## first transition state for Si-O bond cleavage by F⁻ in the SiO2 cluster model Si(OSiH3)2F-OSiH3 in water, 3 further explicit waters, etchant at 1 mol/L, associative path; at this point: Si-F forms
ωB97M-V/SMD//B3LYP-D4 results
WBI of the Si–O bond to the leaving group: 0.74
IAO partial charge of the central Si: 1.97 e
charge of the departing O atom in the intrinsic atomic orbital basis: -1.01 e
Wiberg index for the partially formed Si-F bond: 0.14

## third transition state in the aqueous cleavage of the Si-O bond of Si(OSiH3)2(OH)-OSiH3 (a cluster model of SiO2) by HF with HCl, 3 further explicit waters, etchant at 1 mol/L, its parts already together, associative path; at this point: H transfer
ωB97M-V/SMD//B3LYP-D4 results
remark: a structure keeps a stray imaginary mode
WBI of the Si–O bond to the leaving group: 0.41
IAO partial charge of the central Si: 1.93 e
charge of the departing O atom in the intrinsic atomic orbital basis: -0.85 e

## first intermediate in the aqueous cleavage of the Si-O bond of Si(OSi(OH)3)2(OH)-OSi(OH)3 (a cluster model of SiO2) by acid hydrolysis with H3O⁺, 3 further explicit waters, etchant at 1 mol/L, associative path; at this point: adduct
ωB97M-V/SMD//B3LYP-D4 results
WBI of the Si–O bond to the leaving group: 0.54
IAO partial charge of the central Si: 1.90 e
charge of the departing O atom in the intrinsic atomic orbital basis: -1.00 e

## intermediate in the aqueous cleavage of the Si-O bond of SiH2(OSiH3)-OSiH3 (a cluster model of hydrogen silsesquioxane) by acid hydrolysis with H3O⁺, 3 further explicit waters, etchant at 1 mol/L, associative path; at this point: adduct
ωB97M-V/SMD//B3LYP-D4 results
WBI of the Si–O bond to the leaving group: 0.35
IAO partial charge of the central Si: 1.34 e
charge of the departing O atom in the intrinsic atomic orbital basis: -0.85 e

## second intermediate in the aqueous cleavage of the Si-O bond of Si(CH2Cl)(OH)2-OSiH3 (a cluster model of a low-k film or a silane's monolayer) by HF with H3O⁺, 3 further explicit waters, etchant at 1 mol/L, its parts already together, associative path; at this point: adduct
ωB97M-V/SMD//B3LYP-D4 results
WBI of the Si–O bond to the leaving group: 0.40
IAO partial charge of the central Si: 1.85 e
charge of the departing O atom in the intrinsic atomic orbital basis: -0.86 e
Wiberg bond index of the newly formed Si–F bond: 0.53

## intermediate in the aqueous cleavage of the Si-O bond of Si(CH3)3-OSiH3 (a cluster model of a low-k organosilicate) by water (helped by H2SO4), 3 further explicit waters, etchant at 1 mol/L, its parts already together, associative path; at this point: adduct
ωB97M-V/SMD//B3LYP-D4 results
WBI of the Si–O bond to the leaving group: 0.30
IAO partial charge of the central Si: 1.50 e
charge of the departing O atom in the intrinsic atomic orbital basis: -0.85 e

## third transition state in the aqueous cleavage of the Si-O bond of Si(OPO(OH)2)(OSiH3)2-OSiH3 (a cluster model of SiO2) by H3PO4, 3 further explicit waters, etchant at 1 mol/L, associative path; at this point: Si-O breaks
ωB97M-V/SMD//B3LYP-D4 results
WBI of the Si–O bond to the leaving group: 0.25
IAO partial charge of the central Si: 1.90 e
charge of the departing O atom in the intrinsic atomic orbital basis: -0.84 e

## third transition state in the aqueous cleavage of the Si-O bond of SiF2-O in the ring SiF2O(SiH2O)3 (a cluster model of SiO2) by water (helped by H3PO4), 3 further explicit waters, etchant at 1 mol/L, associative path; at this point: Si-O breaks and 2 H transfers
ωB97M-V/SMD//B3LYP-D4 results
WBI of the Si–O bond to the leaving group: 0.43
IAO partial charge of the central Si: 1.96 e
charge of the departing O atom in the intrinsic atomic orbital basis: -0.92 e

## the second transition state in the aqueous cleavage of the Si-O bond of SiF3-OSiH3 (a cluster model of SiO2) by OH⁻ with N(CH3)4⁺, 3 further explicit waters, etchant at 1 mol/L, its parts already together, associative path; at this point: Si-O forms
ωB97M-V/SMD//B3LYP-D4 results
WBI of the Si–O bond to the leaving group: 0.62
IAO partial charge of the central Si: 1.98 e
charge of the departing O atom in the intrinsic atomic orbital basis: -1.03 e
Wiberg index for the partially formed Si-O bond: 0.04

## Si(OH)2F-OSi(OH)3 dissolved in water, before any attack on the bond shown by the dash
ωB97M-V/SMD//B3LYP-D4 results
WBI of the Si–O bond to the leaving group: 0.73
IAO partial charge of the central Si: 2.04 e
charge of the departing O atom in the intrinsic atomic orbital basis: -1.03 e
energy of the highest occupied molecular orbital: -11.588 eV
E_LUMO (possibly a diffuse state): 0.460 eV

## the second transition state in the aqueous cleavage of the Si-O bond of Si(OSiH3)2(CH3)-OSiH3 (a cluster model of a low-k organosilicate) by H2PO4⁻, 3 further explicit waters, etchant at 1 mol/L, associative path; at this point: Si-O breaks and H transfer
ωB97M-V/SMD//B3LYP-D4 results
WBI of the Si–O bond to the leaving group: 0.28
IAO partial charge of the central Si: 1.77 e
charge of the departing O atom in the intrinsic atomic orbital basis: -0.98 e

## intermediate in the aqueous cleavage of the Si-O bond of Si(SiH3)3-OH (a cluster model of silicon) by HF2⁻, 3 further explicit waters, etchant at 1 mol/L, associative path; at this point: adduct
ωB97M-V/SMD//B3LYP-D4 results
WBI of the Si–O bond to the leaving group: 0.44
IAO partial charge of the central Si: 0.59 e
charge of the departing O atom in the intrinsic atomic orbital basis: -0.82 e
Wiberg bond index of the newly formed Si–F bond: 0.36